{"compound": "clean wz-ZnO(10-10) surface", "system": "C atom (in C4H10N; bonded to 2 H, N and C; one of 2 alike) of the adsorbed product of the step SiH2(NEt2)2 → SiH2(NEt2)* + NEt2*, 0.75 nm⁻² coverage", "method": "PBEsol ΔSCF on r²SCAN+rVV10 geometries", "remark": "not checked against measurements; the product may have lower forms", "C 1s binding energy shift relative to the C bonded to 2 H, N and C in SiH2(NEt2)2 vapor [eV]": -0.97}
{"compound": "a free-standing (001) film of 6 cation layers cut from monoclinic (P21/c) HfO2", "system": "2×1 cell, bare, doped with 1 N for O and 1 F for O per 53 Å² cell, dopants in the outermost cation layer", "method": "r²SCAN+rVV10", "remark": "not checked against measurements", "N doping energy relative to HF and NH₃ as reactants and H₂O as product [eV per N]": 1.064, "change in E_vac(dopant side) − E_vac(far side) due to doping [eV]": -0.52}
{"compound": "reaction Rh(acac)(cod)* → Rh(acac)* + cod* on Rh(111) precovered with 1.3 acac per nm²", "system": "1.57 nm² cell, acac: acetylacetonate, cod: 1,5-cyclooctadiene", "method": "harmonic transition-state theory on r²SCAN+rVV10//rev-vdW-DF2", "remark": "the same calculation in rev-vdW-DF2 missed its lab check on clean surfaces' barriers; the slab's lower magnetic state isn't used; may be too fast, as any rise to the separated fragments isn't counted", "log10 of the rate constant of the forward reaction in s⁻¹ at 200 °C": -11.7, "log10 of the rate constant of the forward reaction in s⁻¹ at 300 °C": -7.0, "log10 of the rate constant of the forward reaction in s⁻¹ at 400 °C": -3.8, "common logarithm of the reaction probability per surface collision from the gas phase at 300 °C, layer blocking not included": -0.8}
{"compound": "surface reaction HCHO(ad) → CH₂(ad) + O(ad) on ethylbenzene-modified Ru(0001) (1.3 molecules nm⁻²)", "system": "1.59 nm² cell, PhEt: ethylbenzene", "method": "r²SCAN+rVV10//rev-vdW-DF2", "remark": "the same calculation in rev-vdW-DF2 missed its lab check on clean surfaces' barriers", "activation energy from the adsorbed reactant [eV]": 1.11, "reverse barrier height, E_b,rev, from products at infinite separation on the surface [eV]": 2.26}
{"compound": "SiO₂(101) (α-cristobalite, 4.9 single silanols/nm²)", "system": "band of the bend of OH bonded to Si (mixed with the Si-O stretch of OH bonded to Si; motion of the slab's own bonds; the 3rd highest in wavenumber of 3 such; one mode per cell) at the reacting site before the step B-O-H* + HfCl4 → B-O-HfCl3* + HCl (earlier: BCl3 binds at O-H and loses Cl as HCl, then H2O replaces the grafted group's Cl with OH, releasing HCl (twice)), supercell cross-section 1.6 nm²", "method": "r²SCAN+rVV10", "remark": "not checked against measurements", "infrared band strength per cell for out-of-plane polarisation [km/mol]": 25}
{"compound": "wurtzite GaN", "system": "(Fe_Ga–Ge_Ga) defect complex, charge 0, spin 2, about C1 symmetry, nucleus: Ge with 4 N at 1.83 to 1.89 Å, part of the defect, 3.22 Å from the atom with the most spin", "method": "HSE06", "remark": "the isotropic part lacks core polarization", "principal HFCC A(⁷³Ge), smallest in magnitude [MHz]": -0.03, "⁷³Ge A-tensor principal component (second largest in magnitude) [MHz]": 0.12, "principal ⁷³Ge HFCC of greatest magnitude [MHz]": 0.21}
{"compound": "Mg/Nb co-substituted Pca2₁ ZrO₂ (Mg on 3.12% of cation sites, Nb on 6.25% of cation sites)", "system": "zero stress, single Zr₂₉Nb₂MgO₆₄ SQS cell, homogeneous polarization switching with polar and spacer layers interchanged", "method": "PBEsol", "remark": "not checked against measurements", "energy difference between the reversed and initial states at fixed dopant positions [meV per formula unit]": -1.6, "half of the polarisation reversal 2P_s along the c-axis [μC cm⁻²]": 54.1}
{"compound": "post-reaction complex of the ligand exchange Ru(CH₃)Cl₃ + Al(CH₃)₃ → Ru(CH₃)₂Cl₂ + Al(CH₃)₂Cl in the gas phase", "system": "in the singlet electronic state", "method": "ωB97X-D3(BJ)", "remark": "a ground state's spin is unsure", "S − S(separated reactants) at 298 K and 1 bar [J/(mol K)]": -185.0}
{"compound": "a free-standing (100) film of 6 cation layers cut from antipolar orthorhombic (Pbca) ZrO2", "system": "indexed on a 10.1 × 5.3 × 5.1 Å cell, with 1 × (O added as a peroxide) on each face per 27 Å² cell", "method": "r²SCAN+rVV10", "remark": "not checked against measurements; the bare film is only metastable", "adsorption energy per O atom as peroxide, relative to the bare film and O₂ (negative if favorable) [eV]": 0.049, "ΔIP vs. bare film (bulk VBM reference, mean of both surfaces) [eV]": 0.04}
{"compound": "TaB₂", "space_group": "#191", "system": "tungsten diffusing by the vacancy mechanism, on the Ta sublattice, in a pair with one Ta vacancy", "method": "HSE06 on r²SCAN geometries", "remark": "not checked against measurements; a hybrid on so coarse a k-mesh is unreliable in a metal; activation energies built on it missed their lab check", "migration barrier within the (001) plane [eV]": 5.85}
{"compound": "amorphous Ga-Zn-O with Ga:Zn = 2:1", "system": "O atom (neighbours Ga at 1.86 Å (which has 4 O), Zn at 1.96 Å (2 O), Zn at 1.98 Å (5 O); 3.47 Å from the defect) at an O vacancy holding one H (charge -1; as H on metal; the missing O was bonded to 2 Ga and 1 Zn; nearest metals Ga at 1.4 Å, Zn at 1.8 Å, Ga at 2.2 Å, Ga at 3.1 Å and Ga at 3.2 Å)", "method": "LAK on r²SCAN geometries", "remark": "such values missed their lab check; a learned potential made the glass; metals trap two of the electrons", "C_Q (e²qQ/h) of ¹⁷O [MHz]": 3.88, "quadrupolar asymmetry": 0.48}
{"compound": "amorphous In-Ga-O with In:Ga = 1:5", "system": "Ga atom (bonded to 5 O and 1 H; to 6 O without the defect; 2.07 Å from the defect) at an O vacancy holding two H (charge 0; as two H on metals; the missing O was bonded to 3 Ga; nearest metals Ga at 2.0 Å, Ga at 2.1 Å, Ga at 2.5 Å, Ga at 3.4 Å and In at 3.5 Å)", "method": "LAK on r²SCAN geometries", "remark": "such values missed their lab check; a learned potential made the glass; the sign means little, as η is near 1", "C_Q(⁷¹Ga) [MHz]": 10.7}
{"compound": "SiHMe3 adsorbed on fluorinated rutile TiO2(110), with 5.2 terminal F and 5.2 bridging F per nm²", "system": "associative (non-dissociative) adsorption at 0.87 nm⁻²", "method": "r²SCAN+rVV10", "remark": "the surface is metastable, as it has a lower form; at best metastable, as a reacted form is lower in r2SCAN+rVV10", "energy cost of deforming the surface to its adsorbed geometry [eV]": 0.00, "adsorbate strain energy (distortion/interaction analysis) [eV]": 0.00, "ΔE_int of the deformed adsorbate and slab [eV]": -0.34, "nonlocal dispersion component of E_ads [eV]": -0.26}
{"compound": "amorphous In-Zn-O with In:Zn = 1:1", "system": "Zn atom (bonded to 4 O; 3.80 Å from the defect) at an O vacancy holding one H (charge +1; as H on metal; the missing O was bonded to 1 In and 3 Zn; nearest metals In at 1.8 Å, Zn at 2.1 Å, Zn at 2.3 Å, Zn at 3.1 Å and Zn at 3.3 Å)", "method": "r²SCAN", "remark": "not checked against measurements; a learned potential made the glass; includes a lasting rearrangement of the glass; without the cell's charged background, about 0.2 eV higher per unit of positive charge; with the core hole its sign may differ", "Zn 1s XPS binding energy shift (initial-state approximation) referenced to the mean of all Zn sites in the defect-free film [eV]": 0.18, "change in the atom's initial-state Zn 1s binding energy on introducing the defect [eV]": 0.27}
{"compound": "SiO₂/GaN system (polar GaN orientations)", "system": "Si atom (bonded to 3 O at 1.58 to 1.60 Å and 1 H at 1.60 Å; bonded to the added H; 1.9 Å into the amorphous SiO2 from the interface at the Ga face (0001) of GaN) at an O vacancy with added H (charge +1; 0.9 Å into the amorphous SiO2 from the interface at the Ga face (0001) of GaN) in a stack", "method": "HSE06 ΔSCF", "remark": "atoms' shifts narrowly missed their lab check; one small model of the interface; the frozen core made Si's shifts 12% too large in test molecules", "Si 2p core-level shift relative to the same atom in the defect-free structure [eV]": 0.79}
{"compound": "V_O–H complex near the a-ZrO₂/a-SiO₂ interface", "system": "z = 0.3 Å into amorphous ZrO₂, with z = 0 at interface 1", "method": "HSE06", "remark": "one site in one model; a lower structure may be missing; the passivant doesn't stay bonded at the defect; includes a wider rearrangement of the stack; not checked against measurements", "ΔE_pass relative to H₂ molecules, E_F at mid-gap of a-ZrO₂ (negative = exothermic) [eV]": -0.54}
{"compound": "amorphous Al3O3N", "system": "reaction Al-N + H2 → Al-H + H-N of one molecule with one Al-N bond, at one 1.92 Å bond picked for a low transition state, with the attacked Al bonded to 1 O and 3 N, and the leaving N to 4 Al at angles of 101°, 106° and 133° to the bond", "method": "rev-vdW-DF2 on r²SCAN+rVV10 geometries", "remark": "barely checked against measurements; a learned potential made the glass; other bonds change too; probably about 0.2 eV too low, to judge by coupled cluster on molecules; the search is unsure in glasses with a metal", "E(TS) − E(free molecule) − E(empty glass) [eV]": 1.52, "E_TS − E(lowest state of the molecule beside the bond) [eV]": 0.79}
{"compound": "H⁺ release from [Y(HSO₄)(H₂O)₈]²⁺ yielding [Y(SO₄)(H₂O)₇]⁺ + H₂O in water", "system": "ligand, in any protonation state: sulfate", "method": "PBE0-D3(BJ)/SMD//B3LYP-D4 with no outer waters and a literature proton hydration energy", "remark": "the same calculation in ωB97M-V/SMD missed its lab check; the method's mean absolute error on like measurements is 4.1 log units", "−log₁₀ K_a (T = 25 °C)": -5.9}
{"compound": "gaseous SnCl(NH2)3", "system": "name: triamidochlorotin", "method": "G0W0@ωB97X-D3(BJ)//ωB97X-D3(BJ)", "remark": "not checked against measurements", "BE of occupied level 2 (levels counted from the highest, degeneracies grouped) [eV]": 11.7, "BE of occupied level 3 (levels counted from the highest, degeneracies grouped) [eV]": 13.2, "BE of occupied level 4 (levels counted from the highest, degeneracies grouped) [eV]": 13.5, "BE of occupied level 5 (levels counted from the highest, degeneracies grouped) [eV]": 16.6, "BE of occupied level 6 (levels counted from the highest, degeneracies grouped) [eV]": 17.1, "BE of occupied level 7 (levels counted from the highest, degeneracies grouped) [eV]": 24.4}
{"compound": "bare diamond(100), with symmetric dimers (2×1)", "system": "surface C atom (bonded to 3 C, and to C of the adsorbate; 0.1 Å above the adsorbate-free surface's top heavy atom; one of 3 alike) beside intact adsorbed acetylacetone (enol), coverage 0.99 per nm²", "method": "r²SCAN on r²SCAN+rVV10 geometries", "remark": "at best metastable, as a reacted form is lower", "ground-state Bader charge of C [e]": -0.03, "C Bader charge (core-hole state, incl. hole charge) [e]": -0.91, "initial-state ΔBE(C 1s) range across like atoms (max − min) [eV]": 0.16}
{"compound": "hydroxylated α-Al2O3(0001), with 15.3 bridging OH per nm²", "system": "reaction O-H* + Y(MeCp)3 → O-Y(MeCp)2* + MeCpH (first ligand exchange), 1.37 nm² cell", "method": "transition-state theory on r²SCAN+rVV10", "remark": "this method missed its lab check on barriers", "log_10 k(100 °C) for barrier crossing by the adsorbed reactant (k in s⁻¹)": -3.1, "log_10 k(200 °C) for barrier crossing by the adsorbed reactant (k in s⁻¹)": 0.3, "log_10 k(300 °C) for barrier crossing by the adsorbed reactant (k in s⁻¹)": 2.5, "log_10 k(400 °C) for barrier crossing by the adsorbed reactant (k in s⁻¹)": 4.1}
{"compound": "hydroxylated β-Ga₂O₃(010) with 5.8 terminal and 5.8 bridging OH/nm²", "system": "reaction O-H* + SnBr4 → O-SnBr3* + HBr (first ligand exchange), periodic surface cell, 1.37 nm²", "method": "HSE06-D3(BJ)//r²SCAN+rVV10", "remark": "r2SCAN+rVV10 missed its lab check on barriers; a higher saddle may lie on the way; a lower path may exist; the path ends above the lowest product, and the step's own rise may be far lower", "maximum uphill energy along the full pathway through desorption, from any state to any later one [eV]": 1.74}
{"compound": "I-covered Ge(100) at 3.1 I atoms/nm², starting from the clean p(2×2) buckled-dimer surface", "system": "reaction I(g) → I(surface), 1.28 nm^2 surface supercell", "method": "r²SCAN+rVV10", "remark": "this method missed its lab check on metals", "mean energy of reaction for building up this coverage from zero [eV]": -2.73}
{"compound": "a free-standing (001) film of 6 cation layers cut from monoclinic (P21/c) ZrO2", "system": "2×1 cell, bare, doped with 1 Sr for Zr and 1 O vacancy per 54 Å² cell, dopants in the middle layers", "method": "PBEsol on r²SCAN+rVV10 geometries", "remark": "not checked against measurements; the doped film is only metastable", "dopant formation energy with rock-salt SrO as source and monoclinic ZrO₂ as sink [eV per Sr]": 0.902, "absolute difference in vacuum-level step between the doped and undoped films [eV]": 0.54}